Computed values

r²SCAN run on orthorhombic CdCsSe3Y in Cmcm finished: (∂E_g/∂T)_V at T ≈ 300 K (fixed cell, r²SCAN phonons) = -0.658 meV/K